Compound & Space group & System & Method & Remark & Formation energy [eV] \\
\hline
tetragonal ZrCuSiAs & P4/nmm, no. 129 & neutral As self-interstitial (Asᵢ), 32-atom cell, from the pure elements & MACE-MPA-0 (machine-learned potential) & - & 2.36 \\
W3MoS8 & Pmm2 & neutral W vacancy (site 2 of 3), 24-atom cell, from the pure elements & MACE-MPA-0+D3(BJ) (machine-learned potential) & - & 4.78 \\
CeMn2Ge2 & I4/mmm & neutral Ge vacancy, 25-atom cell, from the pure elements & PET-OMat-S (machine-learned potential) & - & 2.93 \\
trigonal ordered Si₀.₅Ge₀.₃₇₅Sn₀.₁₂₅ & P3m1, no. 156 & neutral vacancy on the Si sublattice (V_Si) (next to 4 Ge), 32-atom cell, from the pure elements & MACE-MPA-0 (machine-learned potential) & - & 1.90 \\
monoclinic ordered Ga₀.₆Al₀.₄P₀.₈As₀.₂ & Cm, no. 8 & neutral vacancy on the P sublattice (V_P) (site 3 of 4), 30-atom cell, from the pure elements & PET-OMat-S (machine-learned potential) & - & 3.63 \\
rhombohedral InGaO₃ & R3c, no. 161 & neutral In on the Ga site (In_Ga), 40-atom cell, from the pure elements & DFT (r2SCAN) & doubtful: it includes the strain energy of another functional's geometry & 0.91 \\
trigonal GaAl₂Sb₃ & P3m1, no. 156 & neutral vacancy on the Al sublattice (V_Al) (site 3 of 4), 36-atom cell, from the pure elements & DFT-PBEsol & doubtful & 2.20 \\
InGaSe2 & P63mc & neutral Se vacancy (next to 3 In), 32-atom cell, from the pure elements & DFT (LDA) & doubtful: it includes the strain energy of another functional's geometry & 2.19 \\
rhombohedral SnCSi₆ & R3m, no. 160 & neutral vacancy on the C sublattice (V_C), 32-atom cell, from the pure elements & PET-MAD-S 1.6 (machine-learned potential) & - & -0.12 \\
trigonal ordered In₀.₅Al₀.₅Sb & P3m1, no. 156 & neutral Al on the In site (Al_In) (site 1 of 3), 36-atom cell, from the pure elements & DFT-PBE & doubtful: it includes the strain energy of another functional's geometry & -0.36 \\
rhombohedral ordered Mg₀.₅Cd₀.₅Te & R3m, no. 160 & neutral vacancy on the Te sublattice (V_Te) (next to 1 Cd and 3 Mg), 28-atom cell, from the pure elements & DFT-PBEsol & - & 2.99 \\
Mo2SSe2Te & P3m1 & neutral Se vacancy (site 1 of 2), under +1.6% of biaxial strain in the (0001) plane, 24-atom cell, from the pure elements & PBE+D3(BJ) & - & 3.30 \\
MoSSe & P-6m2 & neutral Mo vacancy (next to 6 S), 24-atom cell, from the pure elements & revPBE & doubtful: it includes the strain energy of another functional's geometry & 6.39 \\
trigonal Sr₂CaO₃ & P-3m1, no. 164 & neutral vacancy on the O sublattice (V_O) (next to 6 Sr), under -2.4% of biaxial strain in the (0001) plane ({111} on the underlying cubic axes), 24-atom cell, from the pure elements & MACE-MPA-0 (machine-learned potential) & - & 6.51 \\
orthorhombic ordered AlP₀.₂₅As₀.₇₅ & Amm2, no. 38 & neutral vacancy on the Al sublattice (V_Al) (next to 4 As), 64-atom cell, from the pure elements & PET-OMat-S (machine-learned potential) & - & 3.83 \\
Cd2SSe & P3m1 & neutral Cd vacancy (next to 4 S), 32-atom cell, from the pure elements & DFT-PBEsol & - & 3.81 \\
monoclinic SnPtS₂Se₂ & Pm, no. 6 & neutral Pt on the S site (Pt_S) (next to 1 Pt and 2 Sn), 24-atom cell, from the pure elements & rev-vdW-DF2 & doubtful: the cell, or its vacuum, may be too small for this result & 0.90 \\
B2 TiRu & Pm-3m & neutral Ru vacancy, 32-atom cell, Ti-rich & DFT (r2SCAN) & doubtful: it includes the strain energy of another functional's geometry & 1.35 \\
rhombohedral ordered Sc₀.₈In₀.₂N & R-3m, no. 166 & neutral vacancy on the N sublattice (V_N) (site 2 of 3), 30-atom cell, from the pure elements & vdW-DF-C09 & doubtful: it includes the strain energy of another functional's geometry & 4.52 \\
In6PAs5 & P3m1 & neutral In vacancy (site 1 of 6), 36-atom cell, from the pure elements & DFT (r2SCAN) & doubtful & 3.86 \\
trigonal Nb₂CN & P-3m1, no. 164 & neutral C on the N site (C_N), under +2% of biaxial strain in the (0001) plane, 36-atom cell, from the pure elements & DFT-PBEsol & - & 1.64 \\
orthorhombic ordered Sn₀.₂₅Ge₀.₅Si₀.₂₅O₂ & Cmm2, no. 35 & neutral vacancy on the O sublattice (V_O) (next to 1 Ge, 1 O, 1 Si and 1 Sn), 24-atom cell, from the pure elements & DFT (LDA) & doubtful: it includes the strain energy of another functional's geometry & 4.14 \\
Mg3ZnO4 & P4/mmm & neutral O vacancy (site 3 of 3), under +1.6% of biaxial strain in the (001) plane, 32-atom cell, from the pure elements & PBE+D3(BJ) & doubtful: it includes the strain energy of another functional's geometry & 5.55 \\
LiAlSn2O6 & R3 & neutral Li-on-Sn antisite (site 1 of 2), 40-atom cell, from the pure elements & DFT (r2SCAN) & doubtful: it includes the strain energy of another functional's geometry & 6.59 \\
half-Heusler TiNiSn & F-43m & neutral Ti vacancy, 24-atom cell, from the pure elements & PET-OMat-S (machine-learned potential) & - & 3.30 \\
Zr3Mo3Bi2 & R32 & neutral Bi vacancy, 32-atom cell, from the pure elements & PET-OMat-S (machine-learned potential) & - & 2.23 \\
LaIrSi3 & I4mm & neutral Ir-on-La antisite, 25-atom cell, from the pure elements & PET-OMat-S (machine-learned potential) & - & 4.41 \\
WSiC2 & P3m1 & neutral C vacancy (next to 1 Si and 3 W), 32-atom cell, from the pure elements & PET-MAD-S 1.6 (machine-learned potential) & - & 0.61 \\
K3Ta2NbO9 & P4/mmm & neutral F interstitial, 30-atom cell, from the pure elements & DFT (r2SCAN) & - & 0.77 \\
rhombohedral SrZrAs₂ & R-3m, no. 166 & neutral vacancy on the Zr sublattice (V_Zr), 28-atom cell, from the pure elements & DFT-PBEsol & - & 5.92 \\
fluorite-type PtAl2 & Fm-3m & neutral Al vacancy, 24-atom cell, Pt-rich & MACE-MPA-0 (machine-learned potential) & - & 0.95 \\
cubic Laves phase NbCr₂ & - & neutral vacancy on the Cr sublattice (V_Cr), 24-atom cell, Cr-rich & PET-OMat-S (machine-learned potential) & - & 2.57 \\